First-principles data

We ran Boltzmann transport in two models of scattering (r2SCAN's bands fitted to HSE06's, with spin-orbit coupling) on trigonal Mg5ZnSb4 (magnesium zinc antimonide) [#156] (temperature: 300, bands: hse06, doping: 19) and found that its two-signed Seebeck coefficient at 300 K is 24 μV/K. We ran Boltzmann transport in two models of scattering (r2SCAN's bands fitted to HSE06's, with spin-orbit coupling) on orthorhombic Sn3Ge (tin germanide) [#33] (temperature: 300, bands: hse06, doping: 20) and found that its two-signed Seebeck coefficient at 300 K is 0.0 μV/K. When indium(II) telluride-I is calculated with Boltzmann transport in two models of scattering (r2SCAN's bands fitted to HSE06's, with spin-orbit coupling), the two-signed Seebeck coefficient at 300 K is 10 μV/K. When Li2LaScHg2Sb4 [P-3m1] (temperature: 300, bands: hse06, doping: 20) is calculated with Boltzmann transport in two models of scattering (r2SCAN's bands fitted to HSE06's, with spin-orbit coupling), the two-signed Seebeck coefficient at 300 K is 0.0 μV/K. We ran Boltzmann transport in two models of scattering (r2SCAN's bands fitted to HSE06's, with spin-orbit coupling) on monoclinic Hf2TeSe2S [#10] (temperature: 300, bands: hse06, doping: 20) and found that its two-signed Seebeck coefficient at 300 K is 364 μV/K. We ran Boltzmann transport in two models of scattering (r2SCAN's bands fitted to HSE06's, with spin-orbit coupling) on orthorhombic Ac2BiO2 (actinium bismuth oxide) [#64] (temperature: 300, bands: hse06, doping: 20) and found that its two-signed Seebeck coefficient at 300 K is -255 μV/K. We ran Boltzmann transport in two models of scattering (r2SCAN's bands fitted to HSE06's, with spin-orbit coupling) on GeAs3 [R-3m] (temperature: 300, bands: hse06, doping: 20) and found that its two-signed Seebeck coefficient at 300 K is 0.0 μV/K. When Hg2SeS [I-42d] (temperature: 300, bands: hse06, doping: 20) is calculated with Boltzmann transport in two models of scattering (r2SCAN's bands fitted to HSE06's, with spin-orbit coupling), the two-signed Seebeck coefficient at 300 K is -47 μV/K. We ran Boltzmann transport in two models of scattering (r2SCAN's bands fitted to HSE06's, with spin-orbit coupling) on BiCuTe2 [R3m] (temperature: 300, bands: hse06, doping: 20) and found that its two-signed Seebeck coefficient at 300 K is 0.0 μV/K.